Computed values

crystal	case	functional	remark	result
La on Si's site with added H near the interface of nitrided SiO2 on the polar faces of 4H-SiC	2.9 Å into the 4H-SiC from interface 1, the Si face, (0001), of 4H-SiC against nitrided SiO2	DFT-HSE06	one site in one model	total spin moment in charge state -2 0.00 Bohr magnetons
Sc on Hf's site near the interface of monoclinic HfO2(001) on amorphous SiO2	1.1 Å into the monoclinic HfO2 from interface 2, at a site bonded to 7 O	DFT-HSE06	one site in one model	total spin moment in charge state +1 0.00 Bohr magnetons; d(Sc–O), shortest bond of the Sc atom, q = +1 1.899 Å; IAO partial charge on Sc (charge state +1) 1.38 e
Si dangling bond (backed by two O and one Si) with B in place of the Si near the interface of SiO2 on Si(001) (model 2)	0.9 Å into the amorphous SiO2 from interface 1	DFT-HSE06	one site in one model	total spin moment in charge state 0 0.00 Bohr magnetons; d(B–O), shortest bond of the B atom, q = 0 1.364 Å; IAO partial charge on B (charge state 0) 0.43 e
near-interface V_In in a pseudomorphic In$_{0.5}$Ga$_{0.5}$As/InP(001) heterostructure	5.1 Å into the In0.5Ga0.5As from interface 1, at a site bonded to 4 As	DFT-HSE06	one site in one model; the defect moves or rebonds away from this site	total spin moment in charge state +2 1 Bohr magnetons; shortest As···As separation across the vacancy, charge state +2 2.49 Å; largest Hirshfeld atomic magnetic moment, on In, in charge state +2 0.35 Bohr magnetons
regular O atom (as a self-trapping site) near the interface of amorphous Al2O3 on amorphous InGa3Zn2O8	0.1 Å into the amorphous InGa3Zn2O8 from interface 1, at a site bonded to 1 Al + 1 Ga	DFT-HSE06	one site in one model	total spin moment in charge state 0 0.00 Bohr magnetons